ZnIrF6 (P-31c) | r²SCAN | Bader partial charge averaged over Zn sites 1.57 e | Bader partial charge averaged over Ir sites 2.20 e | Bader partial charge averaged over F sites -0.63 e
Sc5HfN5 (C2/m) | r²SCAN | Bader partial charge averaged over Sc sites 1.65 e | Bader partial charge averaged over Hf sites 2.22 e | Bader partial charge averaged over N sites -1.97 e